Calculations on orthorhombic hafnium(IV) silicate (Cmmm) with DFT (PBEsol) yield a hole eff. mass (directional harmonic avg.) of 1.635 m₀.

In experiments on ZnTe (zinc blende, F-43m), the hole mass is 0.6 m_e (single value). With DFT-LDA, we obtain for wurtzite zinc telluride a hole eff. mass (directional harmonic avg.) of 0.179 m₀.